Relaxed structures from a DFT study of K on Ga's site in Ga3AlP4 (P-43m)

They can include metastable forms and reference structures, such as a clean host or a free molecule. Learned potentials proposed many of the starting structures, and made any amorphous part.

A periodic cell (Al6Ga17KP24, charge -2), relaxed in r2SCAN with forces of up to 0.10 eV/Å left:
48
Lattice="-5.4595 -5.4595 5.4595 -5.4595 5.4595 5.4595 -5.4595 0 -10.9189" pbc="T T T"
P -9.576 -1.436 -6.789
P -6.945 1.191 -6.783
Ga -8.196 -2.839 -5.462
Al -5.55 -0.064 -5.47
Ga -8.221 2.631 -5.527
P -9.521 -4.247 -4.216
P -6.847 -1.435 -4.057
P -9.604 1.346 -4.112
P -4.12 1.316 -4.138
Ga -8.13 0.075 -2.769
Ga -2.761 -0.026 -2.75
Ga -10.935 2.705 -2.746
Ga -5.479 -2.702 -2.646
K -10.574 -2.331 -2.367
P -12.274 1.322 -1.418
P -6.752 1.46 -1.432
P -9.576 4.084 -1.391
P -4.115 -1.345 -1.317
P -8.911 -0.744 -0.748
Al -5.533 0.005 0.001
Ga -8.214 2.714 -0.037
Ga -8.131 -2.768 0.057
Al -10.91 0.078 0.062
P -12.273 -1.424 1.278
P -4.12 1.328 1.334
P -6.849 4.094 1.318
P -6.78 -1.41 1.447
P -9.59 1.452 1.442
Ga -13.666 -0.061 2.624
Ga -10.871 -2.684 2.653
Ga -2.788 -0.068 2.742
Ga -8.184 0.02 2.713
Ga -5.467 2.725 2.656
Ga -5.474 -2.763 2.804
P -9.563 -1.35 4.039
P -6.819 1.407 4.042
P -4.113 4.044 4.025
P -6.865 -4.152 4.096
P -12.322 1.319 4.066
Ga -8.231 -2.736 5.419
Al -10.932 -0.004 5.43
Al -5.525 -0.013 5.414
Al -5.455 5.39 5.42
Ga -8.205 2.703 5.465
P -6.961 -1.293 6.649
P -9.613 1.376 6.829
P -6.848 4.067 6.813
Ga -8.214 -0.036 8.104

A periodic cell (Al6Ga17KP24, atomic moments summing to 1.1 μB), relaxed in r2SCAN with forces of up to 0.12 eV/Å left:
48
Lattice="-5.4595 -5.4595 5.4595 -5.4595 5.4595 5.4595 -5.4595 0 -10.9189" pbc="T T T"
Ga -8.164 -0.062 -8.14
P -9.542 -1.434 -6.79
P -6.842 1.264 -6.801
Al -5.501 -0.056 -5.471
Ga -8.179 2.604 -5.489
Ga -8.196 -2.854 -5.428
Al -10.873 5.406 -5.444
P -9.534 -4.19 -4.113
P -6.825 -1.433 -4.079
P -9.576 1.308 -4.064
P -4.105 1.298 -4.092
P -12.28 4.053 -4.096
Ga -5.466 -2.719 -2.671
K -10.924 -2.016 -2.731
Ga -8.072 0.042 -2.744
Ga -2.726 -0.041 -2.73
Ga -10.917 2.706 -2.73
P -12.256 1.308 -1.395
P -6.749 1.4 -1.359
P -9.553 4.053 -1.363
P -4.088 -1.374 -1.339
P -9.095 -1.001 -0.891
Al -5.446 -0.019 0.018
Ga -8.186 2.713 -0.011
Ga -8.1 -2.858 0.09
Al -10.942 0.053 0.115
P -12.293 -1.433 1.333
P -6.824 4.083 1.34
P -6.796 -1.376 1.411
P -4.084 1.312 1.391
P -9.55 1.41 1.425
Ga -10.897 -2.73 2.675
Ga -13.67 -0.058 2.682
Ga -8.187 -0.004 2.73
Ga -5.444 2.74 2.671
Ga -5.477 -2.729 2.783
P -9.579 -1.376 4.048
P -6.823 1.411 4.034
P -6.807 -4.161 4.091
P -12.287 1.313 4.068
P -4.087 4.027 4.082
Al -5.432 0.053 5.346
Ga -8.273 -2.859 5.367
Al -10.929 -0.018 5.442
Ga -8.188 2.713 5.471
P -7.286 -0.995 6.346
P -9.626 1.401 6.818
Ga -8.303 0.047 8.204

A periodic cell (Al6Ga17KP24, charge +2, atomic moments summing to 2.1 μB), relaxed in r2SCAN:
48
Lattice="-5.4595 -5.4595 5.4595 -5.4595 5.4595 5.4595 -5.4595 0 -10.9189" pbc="T T T"
P -7.137 1.029 -6.518
Ga -8.124 -2.697 -5.508
Al -5.415 -0.077 -5.389
Ga -8.251 2.762 -5.417
P -9.254 -4.427 -4.415
P -9.58 1.365 -4.061
P -4.084 1.357 -4.094
P -6.815 -1.412 -4.042
Ga -8.109 0.074 -2.765
K -10.885 -2.738 -2.694
Ga -5.43 -2.728 -2.665
Ga -2.731 -0.016 -2.737
Ga -10.916 2.754 -2.729
P -12.255 1.364 -1.402
P -6.781 1.408 -1.357
P -9.549 4.087 -1.369
P -4.082 -1.347 -1.346
P -9.229 -1.032 -1.039
Al -5.463 -0.004 -0.004
Ga -8.183 2.735 -0.004
Ga -8.114 -2.767 0.068
Al -10.947 0.09 0.079
P -12.245 -1.406 1.348
P -6.834 4.107 1.347
P -6.799 -1.343 1.402
P -9.535 1.414 1.404
P -4.111 1.361 1.357
Ga -10.879 -2.735 2.717
Ga -5.489 -2.736 2.747
Ga -2.799 -0.066 2.674
Ga -8.185 0.012 2.73
Ga -5.482 2.733 2.672
Ga -13.58 -0.067 2.767
P -4.101 4.055 4.045
P -6.84 -4.104 4.085
P -4.125 -1.4 4.109
P -9.57 -1.34 4.063
P -12.272 1.359 4.099
P -6.838 1.41 4.061
Ga -8.256 -2.774 5.394
Al -5.428 0.079 5.388
Al -5.517 5.382 5.384
Al -10.919 -0.005 5.464
Ga -8.198 2.73 5.46
P -7.114 -1.074 6.524
P -9.598 1.405 6.815
P -6.83 4.079 6.825
Ga -8.26 0.067 8.211

A periodic cell (Al6Ga17KP24, charge +4), relaxed in r2SCAN with forces of up to 0.18 eV/Å left:
48
Lattice="-5.4595 -5.4595 5.4595 -5.4595 5.4595 5.4595 -5.4595 0 -10.9189" pbc="T T T"
P -6.834 -1.317 -9.511
P -9.487 4.001 -6.811
P -7.196 0.667 -6.106
Ga -8.25 -2.661 -5.567
Al -10.886 5.41 -5.471
Al -5.069 0.002 -5.436
Ga -8.256 2.669 -5.269
P -7.061 -0.943 -4.503
P -9.245 -4.28 -4.291
P -9.707 1.398 -3.97
K -11.638 -3.08 -2.748
Ga -2.657 -0.033 -2.728
Ga -8.226 0.097 -2.704
Ga -5.404 2.678 -2.743
Ga -10.992 2.815 -2.672
P -9.446 -1.331 -1.375
P -4.056 -1.316 -1.368
P -12.305 1.356 -1.375
P -6.758 1.367 -1.373
P -9.438 4.063 -1.425
Al -10.894 -0.027 -0.065
Ga -8.141 -2.693 -0.037
Al -5.423 0.014 0.013
Ga -8.093 2.727 -0.036
P -12.184 -1.43 1.328
P -6.817 -1.317 1.341
P -9.507 1.376 1.271
P -9.398 -4.043 1.407
P -4.042 1.36 1.418
P -6.777 4.101 1.357
Ga -5.599 -2.772 2.68
Ga -13.5 -0.059 2.706
Ga -8.183 0.02 2.693
Ga -5.44 2.733 2.703
Ga -2.856 -0.161 2.806
Ga -10.668 2.564 2.869
P -9.563 -1.325 4.04
P -6.803 -4.136 4.111
P -4.291 -1.45 4.057
P -12.26 1.384 4.065
P -6.876 1.431 4.063
Ga -8.241 -2.796 5.377
Al -10.895 0.013 5.439
Al -5.441 0.103 5.397
Ga -8.178 2.774 5.486
P -7.232 -0.963 6.421
P -9.607 1.436 6.8
Ga -8.297 0.078 8.223

A periodic cell (Al6Ga17KP24, charge -1, atomic moments summing to 0.5 μB), relaxed in r2SCAN with forces of up to 0.16 eV/Å left:
48
Lattice="-5.4595 -5.4595 5.4595 -5.4595 5.4595 5.4595 -5.4595 0 -10.9189" pbc="T T T"
P -6.89 1.298 -6.818
Ga -8.165 -2.76 -5.535
Al -5.574 -0.013 -5.463
Ga -8.216 2.659 -5.515
P -9.289 -4.501 -4.496
P -6.886 -1.395 -4.055
P -4.13 1.334 -4.108
P -9.592 1.356 -4.112
Ga -10.92 2.732 -2.773
Ga -5.496 -2.694 -2.674
Ga -2.767 -0.013 -2.735
Ga -8.146 0.114 -2.736
K -10.158 -2.655 -2.637
P -6.891 -4.092 -1.376
P -12.274 1.362 -1.446
P -6.786 1.448 -1.366
P -9.607 4.1 -1.368
P -4.134 -1.348 -1.337
P -9.127 -0.844 -0.84
Al -5.497 0.013 0.012
Ga -8.24 2.745 -0.003
Ga -8.143 -2.734 0.112
Al -11.017 0.09 0.08
P -12.277 -1.441 1.344
P -4.109 1.346 1.34
P -6.791 -1.361 1.45
P -1.416 -1.384 1.359
P -9.606 1.431 1.429
P -6.861 4.093 1.353
Ga -10.869 -2.709 2.718
Ga -13.638 -0.096 2.7
Ga -8.216 0.027 2.744
Ga -5.478 2.697 2.67
Ga -5.454 -2.75 2.785
Ga -2.768 -0.012 2.759
P -4.127 4.028 4.018
P -6.874 -4.105 4.082
P -4.132 -1.38 4.124
P -9.575 -1.337 4.09
P -6.849 1.398 4.074
Al -10.972 0.004 5.449
Al -5.545 5.347 5.354
Ga -8.205 -2.696 5.465
Al -5.554 -0.009 5.459
Ga -8.233 2.715 5.463
P -6.883 -1.345 6.784
P -9.616 1.368 6.818
Ga -8.223 -0.03 8.125

A periodic cell (Al6Ga17KP24, charge +1, atomic moments summing to 0.5 μB), relaxed in r2SCAN with forces of up to 0.11 eV/Å left:
48
Lattice="-5.4595 -5.4595 5.4595 -5.4595 5.4595 5.4595 -5.4595 0 -10.9189" pbc="T T T"
Ga -8.184 -0.013 -8.125
P -9.573 -1.398 -6.784
P -6.824 1.33 -6.836
Ga -8.122 -2.746 -5.514
Al -5.536 -0.006 -5.462
Ga -8.177 2.631 -5.496
P -9.245 -4.505 -4.429
P -6.851 -1.397 -4.052
P -9.57 1.34 -4.075
P -4.125 1.318 -4.079
K -10.492 -2.372 -3.001
Ga -5.473 -2.708 -2.671
Ga -2.755 -0.03 -2.719
Ga -8.104 0.091 -2.721
Ga -10.909 2.726 -2.749
P -6.848 -4.102 -1.364
P -12.252 1.327 -1.413
P -4.114 -1.36 -1.326
P -6.772 1.418 -1.335
P -9.595 4.068 -1.335
P -9.175 -0.995 -0.919
Al -5.469 -0.005 0.032
Ga -8.208 2.728 0.014
Ga -8.134 -2.809 0.117
Al -10.978 0.064 0.11
P -12.283 -1.443 1.343
P -6.808 -1.36 1.431
P -1.402 -1.397 1.393
P -4.105 1.328 1.4
P -9.572 1.41 1.427
P -6.849 4.099 1.361
Ga -10.893 -2.731 2.715
Ga -8.205 0.007 2.745
Ga -5.482 2.725 2.679
Ga -5.481 -2.73 2.781
Ga -13.605 -0.124 2.788
P -6.85 -4.117 4.095
P -9.591 -1.351 4.071
P -6.852 1.407 4.067
P -4.101 4.019 4.074
Ga -8.293 -2.809 5.406
Al -5.459 0.068 5.392
Al -5.544 5.336 5.392
Al -10.95 -0.008 5.463
Ga -8.218 2.721 5.479
P -7.186 -1.078 6.503
P -9.628 1.395 6.831
Ga -8.3 0.039 8.224

A periodic cell (Al6Ga17KP24, charge +1, atomic moments summing to 1.6 μB), relaxed in r2SCAN:
48
Lattice="-5.4595 -5.4595 5.4595 -5.4595 5.4595 5.4595 -5.4595 0 -10.9189" pbc="T T T"
Ga -8.178 -0.004 -8.113
P -9.574 -1.398 -6.776
P -6.802 1.355 -6.849
Ga -8.105 -2.751 -5.525
Al -5.527 0.002 -5.471
Ga -8.169 2.638 -5.498
P -9.226 -4.524 -4.436
P -6.841 -1.396 -4.062
P -9.56 1.342 -4.081
P -4.118 1.313 -4.078
K -10.491 -2.361 -3.093
Ga -10.897 2.733 -2.755
Ga -5.473 -2.712 -2.674
Ga -2.753 -0.03 -2.71
Ga -8.106 0.077 -2.722
P -6.844 -4.104 -1.356
P -12.239 1.333 -1.423
P -4.116 -1.364 -1.326
P -6.778 1.408 -1.329
P -9.584 4.072 -1.334
P -9.202 -1.026 -0.944
Al -5.474 -0.014 0.036
Ga -8.208 2.725 0.018
Ga -8.132 -2.807 0.121
Al -10.976 0.059 0.107
P -12.278 -1.443 1.355
P -6.815 -1.359 1.439
P -1.406 -1.391 1.399
P -4.108 1.318 1.403
P -9.571 1.405 1.425
P -6.85 4.095 1.369
Ga -10.893 -2.743 2.715
Ga -5.482 2.719 2.68
Ga -5.487 -2.724 2.789
Ga -13.597 -0.121 2.796
Ga -8.214 0.006 2.753
P -6.852 -4.114 4.109
P -9.602 -1.355 4.079
P -6.861 1.413 4.069
P -4.109 4.018 4.078
Ga -8.303 -2.809 5.413
Al -5.466 0.077 5.391
Al -5.546 5.336 5.401
Al -10.952 -0.006 5.475
Ga -8.223 2.724 5.489
P -7.211 -1.059 6.5
P -9.632 1.401 6.841
Ga -8.308 0.048 8.234

A periodic cell (Al6Ga17KP24, charge +3, atomic moments summing to 0.5 μB), relaxed in r2SCAN with forces of up to 0.16 eV/Å left:
48
Lattice="-5.4595 -5.4595 5.4595 -5.4595 5.4595 5.4595 -5.4595 0 -10.9189" pbc="T T T"
P -6.838 -1.324 -9.513
P -9.501 4.017 -6.833
P -7.193 0.661 -6.124
Ga -8.27 -2.681 -5.577
Al -5.092 -0.028 -5.435
Ga -8.28 2.666 -5.304
P -7.1 -0.919 -4.536
P -9.292 -4.309 -4.298
P -9.716 1.417 -4.002
K -11.546 -3.064 -2.676
Ga -2.651 -0.024 -2.736
Ga -8.234 0.142 -2.74
Ga -10.992 2.792 -2.674
P -4.042 -1.317 -1.356
P -12.319 1.388 -1.365
P -6.75 1.37 -1.391
P -9.444 4.048 -1.418
P -9.395 -1.222 -1.278
Ga -8.123 -2.716 -0.017
Al -10.946 0.026 -0.02
Al -5.424 0.013 0.011
Ga -8.092 2.721 -0.035
P -12.213 -1.441 1.309
P -6.814 -1.329 1.343
P -9.507 1.374 1.292
P -6.782 4.105 1.333
P -9.419 -4.06 1.398
P -4.045 1.364 1.407
Ga -10.866 -2.752 2.691
Ga -5.576 -2.769 2.68
Ga -13.517 -0.084 2.699
Ga -8.169 0.007 2.707
Ga -5.445 2.746 2.68
Ga -2.86 -0.165 2.795
Ga -10.623 2.529 2.927
P -9.562 -1.35 4.036
P -12.267 1.374 4.048
P -6.849 1.44 4.041
P -6.812 -4.124 4.106
P -4.296 -1.44 4.063
Ga -8.24 -2.766 5.382
Al -10.889 0.004 5.432
Al -5.466 0.111 5.384
Al -5.453 5.387 5.42
Ga -8.167 2.748 5.488
P -7.152 -1.014 6.497
P -9.603 1.415 6.806
Ga -8.283 0.083 8.219

A periodic cell (Al6Ga17KP24, charge +1, atomic moments summing to 0.5 μB), relaxed in r2SCAN:
48
Lattice="-5.4595 -5.4595 5.4595 -5.4595 5.4595 5.4595 -5.4595 0 -10.9189" pbc="T T T"
P -6.79 -1.327 -9.579
P -7.195 0.959 -6.415
Al -10.852 -5.39 -5.447
Ga -8.22 -2.761 -5.428
Al -5.388 -0.07 -5.394
Ga -8.278 2.761 -5.384
P -9.569 -4.041 -4.065
P -6.819 -1.404 -4.067
P -9.611 1.391 -4.032
Ga -2.708 0.022 -2.752
Ga -8.101 0.07 -2.775
Ga -5.446 -2.711 -2.687
Ga -10.956 2.784 -2.696
K -11.574 -2.441 -2.48
P -4.072 -1.318 -1.379
P -12.293 1.394 -1.38
P -6.766 1.43 -1.386
P -9.529 4.119 -1.393
P -9.277 -1.104 -1.143
Ga -8.108 -2.75 0.02
Al -5.431 0.04 -0.02
Al -10.924 0.095 0.034
Ga -8.164 2.766 -0.037
P -9.531 -4.069 1.348
P -12.27 -1.349 1.333
P -6.811 4.138 1.326
P -6.805 -1.299 1.359
P -9.531 1.443 1.364
P -4.073 1.411 1.352
Ga -10.902 -2.694 2.671
Ga -5.519 -2.685 2.727
Ga -13.665 0.049 2.665
Ga -2.765 -0.049 2.675
Ga -8.177 0.058 2.697
Ga -5.443 2.805 2.674
P -9.57 -1.308 4.024
P -6.814 1.461 4.025
P -6.813 -4.086 4.081
P -4.104 -1.388 4.079
P -12.273 1.36 4.073
Al -5.391 0.112 5.347
Ga -8.231 -2.732 5.357
Al -10.904 0.04 5.436
Ga -8.167 2.788 5.44
P -7.192 -0.913 6.373
P -9.605 1.483 6.792
Ga -8.282 0.146 8.168
P -9.534 -1.334 9.523

A periodic cell (Al6Ga17KP24, atomic moments summing to 1 μB), relaxed in r2SCAN:
48
Lattice="-5.4595 -5.4595 5.4595 -5.4595 5.4595 5.4595 -5.4595 0 -10.9189" pbc="T T T"
P -7.195 0.96 -6.466
Ga -8.229 -2.787 -5.424
Al -5.434 -0.083 -5.402
Ga -8.293 2.72 -5.405
P -9.585 -4.093 -4.084
P -6.824 -1.422 -4.06
P -4.098 1.363 -4.101
P -9.623 1.366 -4.038
Ga -8.113 0.059 -2.773
Ga -5.475 -2.723 -2.663
Ga -2.738 -0.011 -2.744
Ga -10.966 2.744 -2.693
K -11.376 -2.413 -2.368
P -4.097 -1.347 -1.355
P -12.305 1.36 -1.37
P -6.77 1.414 -1.381
P -9.551 4.093 -1.38
P -9.234 -1.059 -1.077
Ga -8.128 -2.763 0.042
Al -16.337 0.019 0.008
Al -5.454 0.017 -0.001
Ga -8.183 2.737 -0.028
Al -10.921 0.087 0.058
P -12.293 -1.371 1.316
P -6.831 4.114 1.33
P -6.808 -1.334 1.39
P -9.554 1.439 1.397
P -4.092 1.381 1.358
Ga -10.922 -2.698 2.671
Ga -5.518 -2.728 2.746
Ga -2.8 -0.088 2.688
Ga -13.685 0.013 2.662
Ga -8.188 0.037 2.711
Ga -5.466 2.772 2.678
P -9.589 -1.336 4.018
P -6.819 1.43 4.037
P -6.84 -4.122 4.083
P -4.136 -1.429 4.093
P -12.302 1.34 4.083
Ga -8.255 -2.753 5.359
Al -10.927 0.006 5.433
Al -5.427 0.067 5.368
Ga -8.185 2.743 5.449
P -7.15 -1.029 6.439
P -9.622 1.431 6.797
P -6.817 4.094 6.808
Ga -8.274 0.09 8.157
P -9.554 -1.364 9.516

A periodic cell (Al6Ga17KP24, atomic moments summing to 1.1 μB), relaxed in r2SCAN with forces of up to 0.13 eV/Å left:
48
Lattice="-5.4595 -5.4595 5.4595 -5.4595 5.4595 5.4595 -5.4595 0 -10.9189" pbc="T T T"
P -9.507 4.043 -6.867
P -9.573 -1.471 -6.799
P -7.182 0.864 -6.365
Ga -8.183 -2.829 -5.403
Al -5.341 -0.136 -5.357
Ga -8.253 2.707 -5.354
P -9.541 -4.155 -4.09
P -12.24 4.069 -4.103
P -6.816 -1.426 -4.045
P -9.574 1.325 -4.006
Ga -5.454 2.707 -2.786
K -11.669 -2.658 -2.651
Ga -8.147 -0.039 -2.663
Ga -2.708 -0.029 -2.745
Ga -10.936 2.711 -2.686
P -4.069 -1.366 -1.362
P -12.262 1.328 -1.352
P -6.755 1.369 -1.371
P -9.505 4.057 -1.381
P -9.476 -1.334 -1.31
Ga -8.162 -2.706 -0.023
Al -16.286 -0.024 0
Al -10.826 -0.013 -0.002
Al -5.42 -0.008 0.002
Ga -8.157 2.691 -0.016
P -12.245 -1.387 1.323
P -6.802 4.087 1.329
P -9.501 -4.1 1.358
P -6.794 -1.359 1.365
P -9.543 1.392 1.385
P -4.039 1.358 1.371
Ga -5.509 -2.731 2.731
Ga -2.776 -0.144 2.715
Ga -13.632 -0.016 2.676
Ga -8.17 0.006 2.689
Ga -5.441 2.742 2.671
Ga -10.903 2.703 2.781
P -9.582 -1.357 4.009
P -6.804 1.404 4.035
P -6.796 -4.147 4.083
P -12.282 1.341 4.089
Ga -8.24 -2.774 5.326
Al -10.915 -0.007 5.425
Al -5.365 0.079 5.363
Ga -8.163 2.734 5.448
P -7.211 -0.926 6.342
P -9.608 1.418 6.794
Ga -8.262 0.106 8.189

A periodic cell (Al6Ga17KP24, charge -1, atomic moments summing to 0.5 μB), relaxed in r2SCAN:
48
Lattice="-5.4595 -5.4595 5.4595 -5.4595 5.4595 5.4595 -5.4595 0 -10.9189" pbc="T T T"
P -6.95 1.225 -6.771
Ga -8.196 -2.79 -5.493
Al -5.56 -0.038 -5.463
Ga -8.226 2.657 -5.509
P -9.437 -4.345 -4.339
P -6.864 -1.419 -4.057
P -4.128 1.339 -4.124
P -9.603 1.361 -4.097
Ga -2.753 -0.009 -2.75
Ga -8.118 0.112 -2.769
Ga -5.486 -2.703 -2.664
Ga -10.934 2.729 -2.75
K -10.389 -2.542 -2.434
P -6.874 -4.11 -1.386
P -12.284 1.356 -1.424
P -6.765 1.446 -1.376
P -9.588 4.101 -1.378
P -4.108 -1.352 -1.349
P -9.053 -0.807 -0.815
Al -5.463 0.018 0.001
Ga -8.213 2.755 -0.02
Ga -8.106 -2.752 0.107
Al -10.99 0.114 0.095
P -12.276 -1.432 1.321
P -4.091 1.351 1.34
P -6.839 4.096 1.343
P -6.771 -1.349 1.438
P -9.569 1.445 1.428
Ga -10.869 -2.694 2.696
Ga -13.659 -0.064 2.657
Ga -8.187 0.034 2.745
Ga -2.777 -0.046 2.743
Ga -5.459 2.712 2.668
Ga -5.458 -2.76 2.781
P -4.115 4.041 4.027
P -6.867 -4.117 4.078
P -4.129 -1.403 4.116
P -9.561 -1.339 4.071
P -6.819 1.406 4.067
Ga -8.194 -2.702 5.45
Al -10.947 0.004 5.441
Al -5.53 -0.012 5.445
Al -5.497 5.373 5.375
Ga -8.206 2.716 5.462
P -6.901 -1.316 6.746
P -9.603 1.375 6.813
P -6.854 4.077 6.812
Ga -8.219 -0.024 8.124

A periodic cell (Al6Ga17KP24, charge -1, atomic moments summing to 0.5 μB), relaxed in r2SCAN with forces of up to 0.15 eV/Å left:
48
Lattice="-5.4595 -5.4595 5.4595 -5.4595 5.4595 5.4595 -5.4595 0 -10.9189" pbc="T T T"
Ga -8.172 -0.065 -8.137
P -9.546 -1.428 -6.779
P -6.844 1.257 -6.801
Al -5.504 -0.062 -5.467
Ga -8.186 2.603 -5.491
Ga -8.191 -2.852 -5.425
Al -10.87 5.402 -5.448
P -9.535 -4.193 -4.112
P -6.827 -1.426 -4.066
P -9.573 1.303 -4.069
P -4.103 1.301 -4.099
P -12.28 4.052 -4.094
Ga -5.463 -2.713 -2.664
K -10.926 -2.009 -2.723
Ga -8.095 0.025 -2.715
Ga -2.727 -0.034 -2.731
Ga -10.917 2.695 -2.73
P -12.26 1.304 -1.388
P -6.746 1.405 -1.371
P -9.554 4.052 -1.366
P -4.086 -1.367 -1.33
P -9.114 -1.022 -0.905
Al -5.459 -0.016 0.022
Ga -8.187 2.704 -0.014
Ga -8.107 -2.833 0.081
Al -10.91 0.039 0.095
P -12.291 -1.427 1.319
P -6.826 4.092 1.33
P -6.789 -1.381 1.428
P -4.086 1.315 1.383
P -9.557 1.417 1.431
Ga -10.9 -2.72 2.665
Ga -13.663 -0.06 2.677
Ga -8.185 -0.001 2.729
Ga -5.448 2.747 2.664
Ga -5.475 -2.721 2.791
P -9.585 -1.38 4.026
P -6.813 1.418 4.028
P -6.811 -4.158 4.097
P -12.284 1.316 4.074
P -4.086 4.034 4.071
Ga -8.266 -2.83 5.375
Al -10.914 -0.017 5.436
Al -5.463 0.038 5.367
Ga -8.185 2.704 5.472
P -7.263 -1.018 6.364
P -9.627 1.404 6.83
Ga -8.279 0.027 8.177

A periodic cell (Al6Ga17KP24, charge -2), relaxed in r2SCAN with forces of up to 0.11 eV/Å left:
48
Lattice="-5.4595 -5.4595 5.4595 -5.4595 5.4595 5.4595 -5.4595 0 -10.9189" pbc="T T T"
P -9.536 -1.469 -6.784
P -6.923 1.139 -6.754
Ga -8.155 -2.867 -5.452
Al -5.503 -0.096 -5.455
Ga -8.178 2.607 -5.51
Al -10.866 5.371 -5.481
P -9.491 -4.249 -4.189
P -9.559 1.315 -4.101
P -4.075 1.292 -4.128
P -12.262 4.041 -4.096
P -6.805 -1.463 -4.049
Ga -8.087 0.045 -2.76
Ga -2.715 -0.053 -2.74
Ga -10.89 2.678 -2.738
Ga -5.443 -2.73 -2.638
K -10.579 -2.356 -2.304
P -12.228 1.299 -1.409
P -6.706 1.431 -1.423
P -9.53 4.059 -1.383
P -4.073 -1.375 -1.315
P -8.863 -0.77 -0.741
Al -5.487 -0.024 0.007
Ga -8.166 2.688 -0.032
Ga -8.085 -2.792 0.067
Al -10.858 0.063 0.074
P -12.224 -1.444 1.287
P -4.077 1.302 1.343
P -6.804 4.065 1.329
P -6.737 -1.434 1.457
P -9.539 1.431 1.454
Ga -13.624 -0.081 2.634
Ga -10.83 -2.708 2.666
Ga -2.752 -0.104 2.748
Ga -8.139 -0.006 2.724
Ga -5.42 2.699 2.672
Ga -5.432 -2.795 2.808
P -9.519 -1.375 4.05
P -4.068 4.021 4.042
P -6.819 -4.181 4.105
P -12.278 1.291 4.08
P -6.773 1.379 4.056
Ga -8.188 -2.764 5.425
Al -10.888 -0.032 5.441
Al -5.479 -0.045 5.425
Ga -8.161 2.679 5.47
P -6.917 -1.323 6.662
P -9.566 1.349 6.834
Ga -8.172 -0.059 8.115

A periodic cell (Al6Ga17KP24, charge -2), relaxed in r2SCAN with forces of up to 0.13 eV/Å left:
48
Lattice="-5.4595 -5.4595 5.4595 -5.4595 5.4595 5.4595 -5.4595 0 -10.9189" pbc="T T T"
P -7.411 0.711 -6.211
Al -10.854 0.035 -5.513
Ga -8.167 -2.782 -5.43
Al -5.434 -0.106 -5.377
Ga -8.246 2.712 -5.396
P -9.468 -4.186 -4.161
P -12.229 4.093 -4.106
P -6.768 -1.461 -4.003
P -9.591 1.387 -4.014
Ga -8.129 0.012 -2.719
Ga -2.704 -0.026 -2.745
Ga -10.93 2.722 -2.676
K -11.381 -2.977 -2.35
P -4.053 -1.385 -1.353
P -12.258 1.348 -1.355
P -6.734 1.394 -1.395
P -9.516 4.096 -1.371
P -9.388 -1.237 -1.274
Ga -8.137 -2.685 -0.012
Al -16.271 -0.029 -0.029
Al -10.82 0.023 0.002
Al -5.412 0 -0.008
Ga -8.153 2.713 -0.028
P -9.502 -4.111 1.336
P -12.217 -1.394 1.316
P -4.023 1.367 1.324
P -6.789 4.093 1.325
P -6.753 -1.38 1.382
P -9.517 1.403 1.404
Ga -5.466 -2.79 2.741
Ga -10.861 -2.728 2.673
Ga -2.769 -0.104 2.711
Ga -13.608 -0.026 2.655
Ga -8.128 0.009 2.706
Ga -5.405 2.735 2.658
Ga -10.901 2.671 2.816
P -9.528 -1.364 4.028
P -6.746 1.405 4.027
P -6.807 -4.148 4.09
P -4.121 -1.47 4.08
P -12.276 1.307 4.12
Ga -8.137 -2.677 5.401
Al -10.87 -0.016 5.436
Ga -8.121 2.715 5.448
P -6.886 -1.189 6.608
P -9.55 1.386 6.8
Ga -8.14 0.022 8.11
P -9.495 -1.394 9.478

A periodic cell (Al6Ga17KP24, charge -2), relaxed in r2SCAN with forces of up to 0.15 eV/Å left:
48
Lattice="-5.4595 -5.4595 5.4595 -5.4595 5.4595 5.4595 -5.4595 0 -10.9189" pbc="T T T"
Ga -8.2 -0.067 -8.134
P -9.556 -1.434 -6.769
P -6.886 1.211 -6.756
Al -5.496 -0.063 -5.45
Ga -8.199 2.619 -5.491
Al -10.876 5.399 -5.463
Ga -8.175 -2.839 -5.424
P -9.492 -4.239 -4.154
P -9.575 1.324 -4.07
P -4.087 1.308 -4.108
P -12.283 4.066 -4.088
P -6.813 -1.427 -4.049
K -10.936 -2.172 -2.733
Ga -8.12 0.015 -2.709
Ga -2.727 -0.031 -2.73
Ga -10.917 2.701 -2.729
Ga -5.458 -2.715 -2.648
P -12.257 1.322 -1.387
P -6.751 1.413 -1.396
P -9.549 4.066 -1.37
P -4.088 -1.357 -1.313
P -9.138 -1.006 -0.931
Al -5.484 -0.01 0.022
Ga -8.192 2.697 -0.015
Ga -8.125 -2.785 0.059
Al -10.892 0.034 0.073
P -12.28 -1.433 1.311
P -6.824 4.103 1.312
P -6.794 -1.392 1.439
P -4.088 1.316 1.367
P -9.577 1.425 1.438
Ga -5.454 2.747 2.647
Ga -10.895 -2.719 2.658
Ga -13.633 -0.062 2.677
Ga -8.187 0.005 2.731
Ga -5.479 -2.719 2.8
P -9.58 -1.393 4.022
P -6.794 1.429 4.018
P -6.824 -4.151 4.108
P -12.282 1.319 4.094
P -4.098 4.034 4.054
Ga -8.246 -2.788 5.401
Al -10.888 -0.009 5.439
Al -5.478 0.038 5.387
Ga -8.178 2.698 5.473
P -7.252 -0.987 6.372
P -9.619 1.414 6.855
Ga -8.255 0.017 8.17
